According to LDA, an isolated sheet of niobium disulfide has a work function of 5.6 eV.
According to revPBE, the Nb2Zr(010) surface [Fmmm, orthorhombic] (film thickness 9.9 Å) (remark: doubtful: it includes the strain energy of another functional's geometry) has a surface energy of 1.8 J/m².
According to MACE-MPA-0+D3(BJ) (machine-learned potential), ZrHfSnBaO6 [Fmm2, orthorhombic] has a bulk modulus of 146 GPa.
At the LDA level, the FeB-type titanium monosilicide(001) surface (film thickness 14.9 Å) shows a density of states within about 0.2 eV of the Fermi level of 0.700 states/eV per atom.
At the LDA level, an isolated sheet of vanadium tetrafluoride shows a lattice constant a of 4.765 Å, a lattice constant b of 5.226 Å and a height between the outermost atoms of 3.121 Å.
At the PBEsol level, the (0001) surface of beta-Ge3N4 [P63/m] (7.8 Å film) (remark: doubtful: it includes the strain energy of another functional's geometry) shows a surface energy of 2.1 J/m².
According to PBEsol+D3, the γ-lithium aluminate(001) surface (film thickness 14.1 Å) has an ionization potential of 6.4 eV.
At the r2SCAN+D3(BJ) level, a Mg_Ga center (3-fold site) in AlGaNAs [P3m1, trigonal] (dopant: Mg, 25%) (remark: doubtful) shows a density of states within about 0.4 eV of the Fermi level of 0.159 states/eV per atom.
At the r2SCAN+rVV10 level, a neutral v_W center in WTaTe4 [P-6m2, hexagonal] (24-atom host supercell) shows a density of states within about 0.4 eV of the Fermi level of 0.613 states/eV per atom.
At the PBEsol level, the (010) surface of CaMgSi [Pnma] (11.0 Å film) shows a mean distance to the nearest neighbour of 2.784 Å, a distance between the film's outermost nuclei of 9.154 Å and a shortest distance between two atoms of 2.627 Å.
At the r2SCAN level, a Sb_S center in WNbS2Se2 [P-6m2, hexagonal] (sublattice concentration 1/8) (remark: doubtful: it includes the strain energy of another functional's geometry) shows a substitution energy of 2.5 eV.
According to PBE, the NiFeB2(010) surface [Amm2, orthorhombic] (film thickness 5.8 Å) has a surface energy of 2.8 J/m².
At the r2SCAN+rVV10 level, a neutral v_Zn center in zinc chromite [I41/amd, tetragonal] (28-atom host supercell) shows a net spin moment of the cell of 0.000 μB and a largest spin moment on one atom of 2.333 μB.
At the PBEsol level, Fe3Co4Ni5 [Pm] shows an energy of formation of 0.0 eV per atom.
At the PBE level, Al5Sb3PAs [P1, triclinic] shows an energy of formation of -0.3 eV per atom.
At the PBEsol level, the (100) surface of AlNbO4 [P21] (4.9 Å film) shows a calculated smallest direct gap of 3.051 eV.